{"compound": "pristine TiN(100)", "system": "reaction Ru(EtCp)2 → C14H17Ru* + H* (by C-H scission, on the surface's metal atoms; Ru(EtCp)2 = bis(ethylcyclopentadienyl)ruthenium) at a full inhibitor layer of butylsilane (bound by SiH3(nBu) → SiC4H11* + ½ H2; 5.6 per nm²), 1.78 nm² supercell, gas pressure 10 Pa", "method": "transition-state theory on r²SCAN+rVV10", "remark": "not checked against measurements; a structure isn't fully relaxed; from a constrained structure, not a true saddle; the final products' energy is unknown; the inhibitors move aside, over an unknown barrier; with estimated vibrations", "log10 of the net rate per site in s⁻¹, ignoring competing reactions (150 °C)": -73.5, "log10 of the net rate per site in s⁻¹, ignoring competing reactions (250 °C)": -59.6, "log10 of the net rate per site in s⁻¹, ignoring competing reactions (350 °C)": -50.2}
{"compound": "model native oxide of Mo: a-MoO3, 4.1 OH nm⁻²", "system": "reaction O-H* + Ru(tmm)(CO)3 → O-Ru(CO)3(tmm·H)* (Ru(tmm)(CO)3 = tricarbonyl(trimethylenemethane)ruthenium) at a full inhibitor layer of butanethiol (bound by BuSH + OH* → C4H9S* + H2O; 4.1 per nm²), less one molecule per cell,, in-plane cell area 1.46 nm²", "method": "r²SCAN+rVV10", "remark": "not checked against measurements; from a constrained structure, not a true saddle; one patch of a glass that a learned potential made", "transition-state energy (relative to the separated reactants) [eV]": 0.93, "activation barrier (from the adsorbed state) [eV]": 1.71, "shift of the transition-state energy by the inhibitor (inhibited less uninhibited surface, each at its best site) [eV]": 0.88}
{"compound": "amorphous SiO2 surface with an OH density of 4.1 nm⁻²", "system": "reaction Co(CO)3(NO) → Co(CO)2(NO)* + CO, in-plane cell area 1.45 nm²", "method": "rev-vdW-DF2//r²SCAN+rVV10", "remark": "r2SCAN+rVV10 missed its lab check on barriers; one patch of a glass that a learned potential made; the slab has a lower form", "activation barrier (from the adsorbed state) [eV]": 1.50, "transition-state energy (relative to the separated reactants) [eV]": 0.92}
{"compound": "amorphous HfO2 surface with an OH density of 6.7 nm⁻²", "system": "reaction [C4H10O3Si]H* + HfCl4 → [C4H10O3Si]HfCl3* + HCl at a full inhibitor layer of butyltrihydroxysilane (bound by Si(nBu)(OH)3 + OH* → SiC4H11O3* + H2O; 4.2 per nm²), less one molecule per cell,, in-plane cell area 1.19 nm²", "method": "rev-vdW-DF2//r²SCAN+rVV10", "remark": "not checked against measurements; one patch of a glass that a learned potential made; the reference layer relaxed to a lower form", "reaction energy (from the separated reactants to the separated products) [eV]": -0.10}
{"compound": "pristine Cu(111)", "system": "reaction [C3H7O]* + HfCp(NMe2)3 → NMe2* + [C3H7O]Hf(C5H5)(NMe2)2 (HfCp(NMe2)3 = (cyclopentadienyl)tris(dimethylamido)hafnium) at a full inhibitor layer of isopropanol (bound by iPrOH → C3H7O* + ½ H2; 3.4 per nm²), in-plane cell area 1.48 nm²", "method": "optB88-vdW//r²SCAN+rVV10", "remark": "not checked against measurements; an unconfirmed saddle", "transition-state energy (relative to the separated reactants) [eV]": 0.99, "activation barrier (from the adsorbed state) [eV]": 1.85}
{"compound": "pristine Ru(0001)", "system": "reaction Rh(acac)3 → C15H20O6Rh* + H* (by C-H scission; Rh(acac)3 = tris(acetylacetonato)rhodium) at a full inhibitor layer of aniline (bound by aniline → C6H6N* + ½ H2; 1.9 per nm²), in-plane cell area 1.57 nm²", "method": "r²SCAN+rVV10", "Bader charge of the reacting Ru atom at the transition state [e]": 0.09, "Bader charge of the reacting C atom at the transition state [e]": -0.10, "Bader charge of the reacting H atom at the transition state [e]": -0.03}
{"compound": "pristine W(110)", "system": "methoxo(methyl)bis(methylcyclopentadienyl)hafnium adsorbed on a full inhibitor layer of aniline (bound by aniline → C6H6N* + ½ H2; 2.7 per nm²), in-plane cell area 1.48 nm²", "method": "transition-state theory on rev-vdW-DF2//r²SCAN+rVV10", "remark": "not checked against measurements; with estimated vibrations", "Arrhenius activation energy of molecular desorption (250 °C) [eV]": 0.74, "log10 of the rate constant of molecular desorption in s⁻¹ (150 °C)": 9.9, "log10 of the rate constant of molecular desorption in s⁻¹ (250 °C)": 11.6, "log10 of the rate constant of molecular desorption in s⁻¹ (350 °C)": 12.7}
{"compound": "amorphous-like RuO2 layer on Ru(0001) with 3.8 surface OH per nm² (modelling Ru's native oxide)", "system": "tetrakis(dimethylamido)molybdenum adsorbed, in-plane cell area 1.57 nm²", "method": "RPBE//r²SCAN+rVV10", "remark": "not checked against measurements; includes a change of the surface's moments; includes a rearrangement of the surface; its electronic state is in doubt; one patch of a glass that a learned potential made", "molecular adsorption energy (negative if bound) [eV]": 0.10}